Calculated properties

the reaction Ru(CH2CHCHCH2)(PhEt)* → Ru(CH2CHCHCH2)* + PhEt* on Ru(0001) precovered with 7.5 O per nm² (1.59 nm² cell, PhEt: ethylbenzene) was studied in harmonic transition-state theory on optB88-vdW//rev-vdW-DF2 (remark: the same calculation in rev-vdW-DF2 missed its lab check on clean surfaces' barriers; an adsorbate's ring lies on the surface, and has nearly left its metal; an adsorbed state may be short-lived; the saddle is mainly another motion than the bond's breaking; may be too fast, as any rise to the separated fragments isn't counted), where its log10 of the forward rate constant in s⁻¹ (200 °C) equals 12.5, its log10 of the forward rate constant in s⁻¹ (300 °C) equals 12.6 and its log10 of the forward rate constant in s⁻¹ (400 °C) equals 12.7.
the reaction Ir(hfac)(CO)2* → Ir(CO)2* + hfac* on Ir(211) precovered with 7.7 CO per nm² (1.82 nm² cell, hfac: hexafluoroacetylacetonate) was studied in harmonic transition-state theory on r²SCAN+rVV10//rev-vdW-DF2 (remark: the same calculation in rev-vdW-DF2 missed its lab check on clean surfaces' barriers; it may split as it lands; only an estimate, as no saddle converged; may be too fast, as any rise to the separated fragments isn't counted), where its log10 of the forward rate constant in s⁻¹ (200 °C) equals 9.2, its log10 of the forward rate constant in s⁻¹ (300 °C) equals 10.0 and its log10 of the forward rate constant in s⁻¹ (400 °C) equals 10.5.
Within harmonic transition-state theory on optB88-vdW//rev-vdW-DF2, CH3OH* → CH2OH* + H* on Rh(111) precovered with 1.3 hfac nm⁻² (1.57 nm² cell, hfac: hexafluoroacetylacetonate) (remark: the same calculation in rev-vdW-DF2 missed its lab check on clean surfaces' barriers) is found to have a log10 of the forward rate constant in s⁻¹ (200 °C) of 4.7, a log10 of the forward rate constant in s⁻¹ (300 °C) of 6.1, a log10 of the forward rate constant in s⁻¹ (400 °C) of 7.1 and a log10 of the backward rate constant in s⁻¹ (300 °C, per site at unit coverages) of 6.7.
the reaction MoOCl4* → MoOCl3* + Cl* on Mo(110) precovered with 14.3 Al per nm² (1.12 nm² cell) was studied in harmonic transition-state theory on optB88-vdW//rev-vdW-DF2 (remark: the same calculation in rev-vdW-DF2 missed its lab check on clean surfaces' barriers; it may split as it lands; may be too fast, as any rise to the separated fragments isn't counted), where its log10 of the forward rate constant in s⁻¹ (200 °C) equals 10.0, its log10 of the forward rate constant in s⁻¹ (300 °C) equals 10.4 and its log10 of the forward rate constant in s⁻¹ (400 °C) equals 10.7.